Relaxed structures from a DFT study of N on O's site near the interface of Al2O3 on Al0.25Ga0.75N(0001)

They can include metastable forms and reference structures, such as a clean host or a free molecule. Learned potentials proposed many of the starting structures, and made any amorphous part.

A periodic cell (Al71Ga56H4N76O78, charge +1), relaxed in r2SCAN:
285
Lattice="11.4785 0 0 -0.4415 11.47 0 -0.3357 -0.4538 23.5157" pbc="T T T"
N 3.531 0.875 0.014
N 5.603 3.176 0.042
N 0.835 10.068 0.03
N 2.559 3.997 0.115
N 10.977 4.789 0.113
N 7.867 5.489 0.075
N 4.755 6.319 0.143
N 0.383 1.675 0.178
N 8.749 2.386 0.153
N 4.018 9.316 0.217
N 6.564 0.156 0.313
N 1.769 7.072 0.264
N 10.065 7.834 0.288
N 6.968 8.591 0.331
N 9.124 10.889 0.269
Al 5.201 1.459 0.735
Ga 2.21 2.171 0.712
Ga 10.501 2.999 0.745
Ga 7.376 3.703 0.694
Ga 4.348 4.479 0.742
Ga 2.603 10.607 0.733
Ga 1.247 5.248 0.8
Ga 9.603 5.993 0.809
Ga 6.555 6.721 0.831
Al 3.518 7.573 0.822
Ga 0.382 8.335 0.831
Ga 10.978 11.328 0.761
Al 8.315 0.703 0.867
Ga 8.748 9.091 0.942
Al 5.686 9.851 0.907
N 8.26 0.672 2.748
N 5.189 1.393 2.674
N 2.168 2.165 2.688
N 10.529 2.966 2.699
N 7.413 3.722 2.69
N 4.33 4.499 2.708
N 3.415 7.558 2.715
N 2.569 10.659 2.699
N 10.96 11.366 2.715
N 1.253 5.301 2.752
N 9.625 6.013 2.762
N 6.533 6.787 2.764
N 0.407 8.301 2.775
N 8.754 9.088 2.842
N 5.671 9.897 2.775
Al 6.52 0.19 3.349
Al 3.456 0.926 3.324
Ga 0.379 1.692 3.339
Ga 8.75 2.468 3.349
Ga 5.648 3.199 3.316
Ga 2.562 3.973 3.331
Ga 10.964 4.742 3.376
Ga 7.851 5.493 3.371
Ga 4.755 6.282 3.365
Al 1.696 7.043 3.364
Ga 10.093 7.797 3.396
Ga 6.969 8.578 3.412
Ga 3.875 9.359 3.352
Ga 0.819 10.112 3.376
Ga 9.185 10.895 3.4
N 6.528 0.183 5.245
N 3.409 0.896 5.244
N 0.315 1.722 5.305
N 8.786 2.477 5.312
N 5.647 3.22 5.277
N 2.546 3.978 5.288
N 10.928 4.706 5.338
N 7.818 5.545 5.321
N 4.795 6.316 5.319
N 1.666 7.037 5.266
N 10.041 7.836 5.342
N 3.84 9.385 5.3
N 0.827 10.127 5.329
N 9.179 10.842 5.349
N 6.995 8.562 5.362
Ga 8.29 0.683 5.928
Ga 5.178 1.433 5.894
Ga 2.101 2.194 5.933
Al 10.505 2.96 5.944
Ga 7.418 3.734 5.919
Ga 4.317 4.505 5.892
Ga 1.222 5.255 5.943
Ga 9.611 6.026 5.929
Al 6.534 6.806 5.913
Ga 3.424 7.581 5.918
Ga 0.351 8.328 5.936
Al 8.741 9.088 5.932
Ga 5.635 9.869 5.91
Al 2.551 10.634 5.915
Ga -0.084 -0.079 5.958
N 5.159 1.45 7.846
N 4.257 4.497 7.837
N 6.529 6.811 7.803
N 8.75 9.105 7.831
N 2.56 10.613 7.817
N -0.063 -0.042 7.921
N 8.279 0.711 7.887
N 2.054 2.237 7.92
N 10.488 2.914 7.862
N 7.435 3.709 7.878
N 1.234 5.229 7.924
N 9.611 6.022 7.875
N 3.414 7.624 7.872
N 0.337 8.32 7.89
N 5.576 9.876 7.86
Ga 5.623 3.24 8.434
Ga 4.748 6.304 8.403
Ga 6.958 8.626 8.436
Ga 6.495 0.193 8.496
Ga 3.394 0.928 8.493
Al 0.324 1.703 8.529
Al 8.739 2.452 8.466
Al 2.553 3.983 8.479
Ga 10.892 4.729 8.517
Ga 7.837 5.532 8.479
Ga 1.657 7.048 8.509
Ga 10.046 7.802 8.518
Al 3.845 9.381 8.461
Ga 0.803 10.101 8.525
Ga 9.186 10.892 8.5
N 4.745 6.287 10.323
N 8.752 2.468 10.355
N 5.593 3.278 10.374
N 2.613 4.003 10.403
N 7.799 5.555 10.443
N 6.928 8.709 10.372
N 3.831 9.414 10.359
N 6.445 0.2 10.461
N 3.367 0.9 10.468
N 0.292 1.711 10.487
N 10.833 4.713 10.499
N 1.646 7.023 10.493
N 10.036 7.778 10.479
N 0.836 10.059 10.495
N 9.199 10.898 10.454
Ga 7.392 3.728 10.921
Ga 1.183 5.203 10.94
Ga 6.474 6.88 10.94
Ga 3.452 7.594 10.944
Ga 5.125 1.518 11.021
Ga 2.086 2.232 11.028
Al 10.426 2.941 11.046
Al 4.359 4.567 10.962
Ga 8.727 9.126 11.015
Al 5.573 9.903 10.983
Ga -0.067 -0.147 11.139
Ga 8.255 0.688 11.075
Ga 0.318 8.277 11.143
Al 2.541 10.612 11.099
Ga 9.507 6.041 11.224
H 8.244 0.686 12.612
O 4.657 4.729 12.723
O 6.522 7.381 12.705
O 5.288 9.867 12.721
O 7.353 3.444 12.77
O 0.986 4.984 12.796
O 3.733 7.428 12.755
O 4.79 2.014 12.857
O 10.389 2.958 12.88
O 9.028 8.997 12.869
O 2.575 10.83 12.893
O 1.921 2.408 12.978
O -0.234 10.827 12.957
O 8.97 6.223 13.108
O 0.173 7.95 13.075
Al 0.538 3.415 13.624
Al 5.705 3.418 13.624
Al 8.039 7.711 13.564
Al 5.179 8.237 13.659
Al 8.75 2.904 13.8
Al 3.833 5.96 13.766
Al 0.733 6.418 13.829
Al 4.148 10.725 13.816
Al 10.604 9.366 13.866
Al 3.381 2.161 13.971
Al 1.604 -0.234 14.179
O 8.709 1.31 14.642
O 2.295 6.148 14.707
O 5.564 0.347 14.812
O 4.154 3.554 14.843
O 10.984 5.747 14.841
O 5.025 6.671 14.775
O 6.85 8.505 14.831
O 4.102 9.267 14.808
Al 9.194 5.804 14.915
O 3.118 0.709 14.994
O 0.446 0.915 15
O 6.713 2.887 15.076
O 9.068 4.006 15.107
O 0.704 9.755 15.133
O 9.496 10.237 15.068
Al 10.184 0.478 15.25
O 9.18 7.749 15.331
Al 7.072 1.03 15.418
O 0.725 3.455 15.371
O 7.412 5.778 15.554
Al 8.077 9.42 15.788
Al 6.299 7.101 15.928
Al 7.481 4.083 16.228
Al 4.549 0.736 16.356
Al -0.229 4.776 16.369
O 7.332 10.897 16.404
Al 2.24 6.315 16.494
Al 3.865 9.018 16.497
Al 0.545 1.973 16.555
Al 4.351 3.872 16.592
O 2.343 8.092 16.712
O 10.351 1.23 16.803
Al 0.887 9.176 16.789
O 6.208 1.275 17.02
O 9.618 5.706 16.984
O 5.032 7.79 17.008
O 3.863 2.259 17.125
O 0.699 6.01 17.155
Al 9.537 7.459 17.18
O 5.929 4.396 17.262
O 3.286 5.128 17.3
O 7.654 7.997 17.342
O 3.962 10.636 17.269
O 10.716 8.817 17.354
O -0.245 3.392 17.559
O 8.472 3.616 17.689
Al 7.229 0.222 17.91
O 1.529 1.338 17.975
Al 9.629 2.33 17.963
O 1.596 9.819 18.351
O 8.515 1.075 18.65
Al 9.054 5.105 18.633
Al 5.145 7.532 18.73
Al 3.299 2.231 18.805
N 6.973 7.878 18.781
O 9.783 7.211 19.008
Al 1.576 -0.072 19.104
Al 5.909 4.519 19.087
Al 10.336 9.211 19.111
O 5.96 10.676 19.09
O 2.126 3.584 19.203
Al 2.967 5.208 19.249
O 3.856 8.714 19.222
O 8.747 10.067 19.215
Al 4.155 10.568 19.19
Al 0.296 3.346 19.336
O 4.702 5.925 19.335
O -0.568 10.931 19.257
O 3.443 0.52 19.441
O 1.78 6.568 19.404
O 10.57 2.048 19.505
O 4.795 3.18 19.536
O 10.648 4.826 19.523
Al 2.045 8.366 19.509
Al 9.874 0.371 19.576
O 7.554 5.031 19.63
Al 7.183 9.49 19.579
Al -0.096 6.554 19.674
O 0.245 8.433 19.987
O 1.665 -0.363 21.026
O 6.728 1.978 21.226
O 0.58 3.513 21.216
O 3.091 5.029 21.17
O 4.068 10.553 21.169
O 9.265 0.483 21.288
O 2.187 8.582 21.331
O 3.431 2.191 21.432
Al 5.241 2.832 21.433
O 5.819 4.642 21.422
O 7.239 9.486 21.363
O 8.965 3.739 21.494
Al 7.608 4.997 21.543
O 10.879 6.271 21.455
O 5.059 7.6 21.465
O 10.03 9.162 21.535
Al 3.239 0.368 21.552
O 8.012 6.825 21.585
Al 0.578 9.49 21.606
Al 2.271 3.55 21.749
Al 10.625 4.45 21.709
Al 8.348 2.01 21.771
Al 4.536 5.83 21.773
Al 3.804 8.938 21.864
Al 9.666 7.431 21.963
Al 6.723 7.953 22.044
Al 8.73 10.328 21.955
H 0.043 1.213 22.671
H 6.224 -0.308 22.802
H 1.395 6.63 22.759

A periodic cell (Al71Ga56H4N76O78, charge +2, net moment 1 μB), relaxed in r2SCAN:
285
Lattice="11.4785 0 0 -0.4415 11.47 0 -0.3357 -0.4538 23.5157" pbc="T T T"
N 3.497 0.894 0.01
N 5.586 3.18 0.04
N 2.539 3.997 0.113
N 10.961 4.791 0.128
N 7.855 5.49 0.084
N 0.807 10.096 0.068
N 0.361 1.683 0.21
N 8.735 2.398 0.175
N 4.719 6.295 0.204
N 6.936 8.587 0.212
N 6.544 0.166 0.33
N 1.746 7.083 0.282
N 10.061 7.845 0.35
N 3.954 9.337 0.262
N 9.123 10.923 0.351
Al 5.181 1.456 0.729
Ga 2.185 2.181 0.725
Ga 7.362 3.719 0.703
Ga 10.486 3.006 0.768
Ga 4.327 4.47 0.765
Ga 1.233 5.257 0.805
Ga 9.583 6.001 0.821
Ga 6.547 6.757 0.793
Al 3.495 7.578 0.847
Ga 2.57 10.63 0.761
Ga 10.964 11.341 0.819
Al 8.291 0.719 0.899
Ga 0.373 8.358 0.864
Ga 8.683 9.092 0.917
Al 5.674 9.838 0.868
N 5.175 1.395 2.679
N 2.157 2.172 2.702
N 10.518 2.971 2.724
N 7.402 3.726 2.703
N 4.319 4.492 2.726
N 6.526 6.798 2.748
N 3.403 7.562 2.736
N 2.555 10.673 2.725
N 8.244 0.685 2.782
N 1.246 5.306 2.76
N 9.617 6.015 2.776
N 0.403 8.31 2.805
N 8.731 9.095 2.836
N 5.665 9.896 2.76
N 10.952 11.374 2.766
Al 6.505 0.187 3.347
Al 3.445 0.935 3.334
Ga 5.639 3.196 3.318
Ga 2.552 3.978 3.338
Ga 3.871 9.367 3.343
Ga 0.372 1.701 3.355
Ga 8.739 2.477 3.364
Ga 10.958 4.751 3.38
Ga 7.837 5.505 3.359
Ga 4.754 6.286 3.35
Al 1.69 7.047 3.375
Ga 10.078 7.809 3.383
Ga 6.955 8.58 3.405
Ga 0.815 10.118 3.398
Ga 9.168 10.895 3.402
N 6.527 0.184 5.264
N 3.407 0.899 5.257
N 0.318 1.724 5.321
N 8.786 2.477 5.343
N 5.646 3.219 5.284
N 2.547 3.979 5.297
N 10.934 4.71 5.345
N 7.815 5.548 5.319
N 4.798 6.318 5.313
N 1.67 7.039 5.278
N 10.04 7.842 5.34
N 3.841 9.39 5.302
N 6.993 8.564 5.365
N 0.83 10.129 5.35
N 9.173 10.845 5.373
Ga 8.289 0.684 5.928
Ga 5.17 1.438 5.889
Ga 2.104 2.197 5.936
Al 10.517 2.965 5.94
Ga 7.412 3.744 5.907
Ga 4.319 4.513 5.881
Ga 1.229 5.259 5.94
Ga 9.612 6.029 5.91
Al 6.531 6.808 5.903
Ga 3.433 7.583 5.91
Ga 0.353 8.329 5.931
Al 8.738 9.082 5.923
Ga 5.632 9.861 5.899
Al 2.555 10.634 5.921
Ga -0.077 -0.078 5.951
N 4.272 4.501 7.828
N 6.534 6.814 7.798
N 8.758 9.093 7.834
N 2.572 10.61 7.83
N -0.046 -0.048 7.928
N 5.152 1.455 7.854
N 2.061 2.232 7.924
N 10.511 2.915 7.862
N 7.436 3.715 7.875
N 1.259 5.232 7.924
N 9.623 6.017 7.86
N 3.438 7.626 7.871
N 0.352 8.321 7.889
N 5.582 9.87 7.863
N 8.289 0.712 7.965
Ga 6.453 0.18 8.445
Al 8.765 2.501 8.415
Ga 5.622 3.248 8.426
Ga 4.759 6.3 8.408
Ga 6.962 8.615 8.432
Ga 3.385 0.925 8.505
Al 0.342 1.696 8.535
Al 2.577 3.975 8.469
Ga 10.922 4.738 8.49
Ga 7.846 5.542 8.454
Ga 1.685 7.058 8.494
Ga 10.07 7.787 8.502
Al 3.852 9.376 8.467
Ga 0.82 10.093 8.533
Ga 9.234 10.853 8.457
N 4.771 6.278 10.335
N 8.784 2.5 10.357
N 5.598 3.274 10.37
N 2.656 3.984 10.383
N 7.821 5.549 10.412
N 6.94 8.706 10.37
N 3.86 9.424 10.371
N 6.456 0.211 10.49
N 3.368 0.89 10.483
N 0.307 1.686 10.494
N 10.882 4.711 10.466
N 1.696 7.041 10.473
N 10.063 7.767 10.456
N 0.847 10.053 10.509
N 9.216 10.89 10.491
Ga 8.274 0.696 10.571
Ga 7.378 3.752 10.893
Ga 1.245 5.214 10.873
Ga 5.102 1.534 11.029
Al 10.493 2.956 11.029
Al 4.375 4.566 10.988
Ga 6.503 6.868 10.95
Ga 3.495 7.599 10.961
Ga 8.741 9.083 11.006
Al 5.595 9.89 10.995
Ga 2.092 2.242 11.063
Ga 0.344 8.259 11.14
Al 2.553 10.6 11.11
Ga -0.031 -0.166 11.199
Ga 9.549 6.013 11.175
O 7.323 3.343 12.721
O 1.18 5.01 12.702
O 6.613 7.341 12.715
O 5.366 9.917 12.739
O 10.414 3.012 12.847
O 4.722 4.731 12.764
O 3.883 7.486 12.762
O 9.053 8.966 12.829
O 4.744 1.994 12.852
O 2.58 10.774 12.914
O 1.885 2.44 12.982
O 9.003 6.08 13.014
O 0.23 7.875 13.043
O -0.28 10.738 13.008
H 8.591 0.445 13.463
Al 5.686 3.353 13.637
Al 8.163 7.63 13.562
Al 8.774 2.962 13.681
Al 0.535 3.598 13.66
Al 5.335 8.274 13.693
Al 3.987 6.039 13.781
Al 0.845 6.378 13.78
Al 4.153 10.693 13.826
Al 3.318 2.14 13.991
Al 10.577 9.148 13.962
O 8.759 1.104 14.153
Al 1.147 11.13 14.193
O -0.356 5.335 14.576
O 2.415 6.16 14.642
O 5.455 0.387 14.832
Al 9.349 5.697 14.818
O 6.964 8.559 14.753
O 4.228 3.443 14.882
O 5.123 6.749 14.881
O 4.239 9.274 14.853
O 3.044 0.691 15.021
O 0.463 0.799 15.036
O 9.604 7.597 14.978
O 6.823 2.805 15.058
O 9.056 3.915 15.066
O 0.713 9.632 15.122
O 9.441 10.181 15.104
Al 10.254 0.394 15.182
O 0.888 3.364 15.381
Al 6.878 1.058 15.519
O 7.522 5.815 15.508
Al 7.974 9.549 15.863
Al 6.504 7.208 15.994
Al 7.512 4.118 16.204
Al -0.103 4.74 16.325
Al 4.371 0.743 16.411
Al 2.343 6.355 16.412
O 7.262 11.091 16.351
O 10.14 1.446 16.532
Al 0.529 1.944 16.505
Al 4.006 9.01 16.545
Al 4.312 3.84 16.624
O 2.491 8.101 16.709
O 9.742 5.686 16.792
O 0.718 6.17 16.845
Al 0.965 9.106 16.788
Al 9.644 7.47 16.922
O 7.97 8.16 16.972
O 6.049 1.314 17.088
O 3.747 2.271 17.217
O 5.926 4.375 17.215
O 5.282 7.908 17.173
O 3.236 5.109 17.274
O 10.771 8.799 17.305
O 3.912 10.63 17.292
O -0.198 3.4 17.53
O 8.483 3.71 17.68
O 1.361 1.196 17.872
Al 9.605 2.386 17.92
Al 7.131 0.3 17.959
O 1.551 9.783 18.374
O 8.5 1.09 18.607
Al 9.089 5.248 18.567
O 9.712 7.102 18.851
Al 5.028 7.523 18.884
Al 3.419 2.27 18.972
Al 10.245 9.197 19.001
Al 1.486 -0.088 19.066
Al 5.917 4.548 19.059
O 5.867 10.719 19.095
O 2.13 3.547 19.218
Al 2.893 5.214 19.245
O 3.73 8.697 19.238
O 8.64 10.018 19.204
Al 4.046 10.544 19.213
O -0.664 10.897 19.212
Al 0.284 3.342 19.325
O 4.618 5.863 19.271
O 1.669 6.55 19.346
O 3.364 0.519 19.433
O 10.554 2.043 19.435
O 10.658 4.835 19.468
Al 1.928 8.354 19.536
Al 9.831 0.385 19.578
O 4.894 3.163 19.567
O 7.541 5.141 19.575
Al -0.189 6.562 19.7
N 6.482 7.936 19.849
Al 7.074 9.633 19.773
O 0.099 8.407 19.957
O 1.567 -0.338 21.014
O 6.735 1.971 21.245
O 0.542 3.507 21.207
O 3.043 5.035 21.169
O 3.956 10.525 21.169
O 9.296 0.528 21.3
O 2.038 8.587 21.348
O 3.412 2.201 21.371
O 5.806 4.689 21.433
Al 5.27 2.853 21.475
O 8.942 3.762 21.475
Al 7.605 5.05 21.534
O 10.828 6.267 21.461
O 7.209 9.704 21.543
Al 3.162 0.369 21.55
O 8.064 6.826 21.644
O 4.818 7.575 21.61
O 10.012 9.196 21.625
Al 0.466 9.529 21.632
Al 2.236 3.55 21.748
Al 10.6 4.451 21.734
Al 8.348 2.035 21.799
Al 4.469 5.818 21.849
Al 6.659 7.973 21.798
Al 3.661 8.925 21.913
Al 9.662 7.453 22.041
Al 8.743 10.398 22.049
H 0.015 1.204 22.703
H 6.253 -0.307 22.82
H 1.371 6.655 22.777

A periodic cell (Al71Ga56H4N76O78, charge +2, net moment 1 μB), relaxed in r2SCAN:
285
Lattice="11.4785 0 0 -0.4415 11.47 0 -0.3357 -0.4538 23.5157" pbc="T T T"
N 3.518 0.885 0.027
N 5.594 3.188 0.041
N 2.54 4.003 0.127
N 10.959 4.79 0.127
N 7.853 5.505 0.066
N 0.83 10.084 0.064
N 0.369 1.68 0.191
N 8.736 2.398 0.161
N 4.739 6.32 0.153
N 4 9.322 0.225
N 6.548 0.164 0.32
N 1.752 7.08 0.277
N 10.046 7.835 0.347
N 6.948 8.597 0.348
N 9.103 10.902 0.284
Al 5.191 1.469 0.743
Ga 2.194 2.176 0.728
Ga 7.365 3.716 0.697
Ga 10.489 2.999 0.761
Ga 4.333 4.48 0.753
Ga 1.231 5.255 0.813
Ga 9.584 5.992 0.833
Ga 6.54 6.727 0.843
Al 3.504 7.579 0.835
Ga 2.594 10.617 0.755
Ga 10.959 11.335 0.781
Al 8.299 0.714 0.877
Ga 0.373 8.348 0.857
Al 5.668 9.861 0.917
Ga 8.725 9.109 0.966
N 5.182 1.401 2.679
N 2.16 2.169 2.699
N 10.521 2.969 2.71
N 7.406 3.731 2.691
N 4.322 4.502 2.714
N 3.408 7.563 2.724
N 2.564 10.666 2.714
N 10.949 11.371 2.731
N 8.249 0.68 2.758
N 1.244 5.306 2.761
N 9.615 6.013 2.778
N 6.525 6.791 2.772
N 0.4 8.307 2.794
N 5.661 9.903 2.783
N 8.741 9.097 2.861
Al 3.452 0.933 3.333
Ga 0.372 1.696 3.349
Ga 5.643 3.204 3.32
Ga 2.554 3.978 3.336
Al 6.512 0.195 3.357
Ga 8.741 2.474 3.356
Ga 10.957 4.745 3.385
Ga 7.842 5.497 3.381
Ga 4.747 6.285 3.37
Al 1.69 7.047 3.373
Ga 10.083 7.802 3.402
Ga 6.957 8.584 3.422
Ga 3.869 9.364 3.362
Ga 0.813 10.12 3.387
Ga 9.175 10.904 3.411
N 6.526 0.184 5.253
N 3.411 0.899 5.251
N 0.315 1.725 5.311
N 8.784 2.479 5.318
N 5.648 3.22 5.281
N 2.546 3.981 5.291
N 10.928 4.71 5.344
N 7.816 5.547 5.328
N 4.793 6.318 5.323
N 1.664 7.039 5.271
N 10.039 7.839 5.347
N 3.84 9.389 5.307
N 0.828 10.131 5.338
N 6.991 8.566 5.371
N 9.176 10.847 5.359
Ga 8.287 0.686 5.932
Ga 5.18 1.434 5.898
Ga 2.103 2.195 5.931
Al 10.506 2.963 5.943
Ga 7.418 3.736 5.919
Ga 4.318 4.506 5.888
Ga 1.222 5.258 5.941
Ga 9.61 6.028 5.929
Al 6.533 6.809 5.913
Ga 3.422 7.586 5.914
Ga 0.35 8.331 5.934
Al 8.739 9.09 5.932
Ga 5.633 9.873 5.92
Al 2.553 10.637 5.92
Ga -0.085 -0.077 5.958
N 4.266 4.495 7.833
N 6.535 6.81 7.804
N 8.756 9.105 7.831
N 2.57 10.614 7.822
N -0.058 -0.043 7.921
N 8.282 0.709 7.895
N 5.168 1.447 7.853
N 2.063 2.235 7.916
N 10.496 2.917 7.861
N 7.442 3.708 7.879
N 1.241 5.229 7.923
N 9.616 6.022 7.877
N 3.416 7.628 7.865
N 0.341 8.322 7.888
N 5.581 9.877 7.875
Ga 5.631 3.237 8.425
Ga 4.747 6.308 8.381
Ga 6.966 8.623 8.427
Ga 6.5 0.193 8.508
Ga 3.403 0.929 8.491
Al 0.334 1.704 8.513
Al 8.748 2.452 8.455
Al 2.562 3.98 8.464
Ga 10.901 4.732 8.508
Ga 7.843 5.53 8.469
Ga 1.664 7.052 8.495
Ga 10.053 7.802 8.508
Al 3.847 9.376 8.468
Ga 0.813 10.101 8.514
Ga 9.192 10.891 8.491
N 8.773 2.467 10.345
N 4.741 6.291 10.296
N 5.61 3.273 10.37
N 2.63 4 10.387
N 7.808 5.549 10.441
N 6.947 8.694 10.368
N 3.837 9.399 10.373
N 6.455 0.195 10.493
N 3.381 0.902 10.471
N 0.309 1.712 10.466
N 10.85 4.718 10.502
N 1.652 7.024 10.477
N 10.049 7.775 10.476
N 0.855 10.06 10.484
N 9.212 10.894 10.45
Ga 7.411 3.719 10.896
Al 4.373 4.574 10.924
Ga 1.208 5.206 10.913
Ga 6.466 6.867 10.899
Ga 5.128 1.524 11.031
Ga 2.097 2.236 11.012
Al 10.452 2.941 11.014
Ga 3.45 7.573 10.962
Ga 8.743 9.123 11.001
Al 5.588 9.878 10.97
Ga -0.047 -0.139 11.107
Ga 8.278 0.689 11.063
Ga 0.334 8.279 11.115
Al 2.555 10.615 11.097
Ga 9.518 6.04 11.209
H 8.336 0.736 12.602
O 4.728 4.765 12.666
O 6.451 7.332 12.682
O 5.315 9.766 12.707
O 7.386 3.401 12.76
O 1.089 4.994 12.773
O 3.674 7.314 12.781
O 4.775 2.094 12.879
O 10.427 2.957 12.858
O 9.023 8.96 12.87
O -0.186 10.846 12.919
O 2.624 10.859 12.898
O 1.907 2.409 12.958
O 8.94 6.218 13.118
O 0.183 7.958 13.076
Al 5.725 3.504 13.525
Al 7.966 7.673 13.468
Al 0.557 3.458 13.609
Al 5.099 8.117 13.634
Al 8.821 2.871 13.726
Al 3.802 5.815 13.841
Al 0.734 6.412 13.8
Al 10.649 9.389 13.795
Al 4.196 10.65 13.758
Al 3.357 2.27 13.977
Al 1.629 -0.143 14.154
O 5.541 0.331 14.735
O 8.622 1.3 14.665
O 10.968 5.575 14.7
O 2.252 6.192 14.739
O 3.971 3.804 14.795
O 5.011 6.621 14.806
O 4.155 9.229 14.795
Al 9.179 5.759 14.923
O 7.04 8.339 14.917
O 3.089 0.846 15.024
O 0.403 0.945 14.968
O 9.576 10.238 15.003
O 6.502 2.987 15.088
O 8.993 3.932 15.077
O 0.84 9.861 15.123
Al 10.158 0.478 15.25
Al 6.934 1.244 15.251
O 0.79 3.446 15.361
O 7.434 5.756 15.541
O 9.444 7.689 15.508
Al 8.37 9.2 15.798
Al 6.286 7.021 16.002
Al 7.444 4.098 16.229
Al 4.537 0.732 16.316
Al -0.219 4.7 16.292
Al 0.555 1.967 16.54
Al 2.2 6.431 16.487
Al 3.913 9.036 16.484
Al 4.285 3.97 16.563
O 2.37 8.174 16.739
O 10.329 1.287 16.771
Al 1.036 9.379 16.786
O 7.582 10.346 16.792
O 6.33 1.106 16.902
O 9.681 5.557 16.894
O 0.516 6.267 16.921
Al 10.379 7.207 17.022
O 4.965 7.754 17.039
O 3.976 2.303 17.1
O 3.95 10.652 17.247
O 5.867 4.489 17.254
O 3.135 5.166 17.305
O -0.56 8.891 17.328
O -0.181 3.413 17.553
O 7.389 7.534 17.632
O 8.412 3.613 17.706
Al 7.317 0.043 17.833
O 1.577 1.331 17.919
Al 9.569 2.318 17.968
O 1.655 9.884 18.424
O 8.517 0.999 18.628
Al 9.05 5.175 18.574
Al 3.332 2.248 18.774
O 9.898 7.167 18.823
Al 4.967 7.497 18.768
N 6.795 7.896 18.786
Al 10.376 9.242 19.007
Al 1.583 -0.018 19.129
Al 5.89 4.531 19.097
O 5.94 10.621 19.085
O 2.117 3.566 19.209
Al 4.127 10.581 19.211
O -0.566 10.975 19.179
Al 0.27 3.364 19.344
Al 2.897 5.205 19.275
O 4.618 5.889 19.338
O 1.694 6.577 19.342
O 3.798 8.723 19.268
O 3.449 0.56 19.446
O 8.804 9.995 19.385
O 10.543 2.066 19.487
O 4.803 3.172 19.536
O 10.638 4.847 19.513
Al 1.986 8.399 19.537
Al 9.876 0.372 19.599
O 7.537 5.126 19.596
Al 7.194 9.502 19.617
Al -0.137 6.57 19.771
O 0.191 8.465 20.01
O 1.633 -0.332 21.037
O 6.719 1.981 21.229
O 0.557 3.53 21.218
O 3.038 5.055 21.181
O 4.024 10.557 21.174
O 9.27 0.499 21.304
Al 5.233 2.83 21.443
O 5.804 4.66 21.393
O 2.136 8.579 21.352
O 7.205 9.498 21.393
O 3.421 2.209 21.452
O 8.936 3.756 21.482
Al 7.595 5.028 21.535
O 10.817 6.278 21.489
O 5.023 7.597 21.469
Al 3.217 0.388 21.58
O 7.998 6.868 21.575
Al 0.532 9.516 21.647
Al 10.594 4.443 21.739
O 10.046 9.167 21.652
Al 8.333 2.019 21.785
Al 2.248 3.553 21.768
Al 4.506 5.828 21.791
Al 3.763 8.941 21.874
Al 9.639 7.457 22.044
Al 8.723 10.333 21.964
Al 6.684 7.966 22.066
H 0.028 1.213 22.685
H 6.213 -0.301 22.809
H 1.385 6.644 22.772
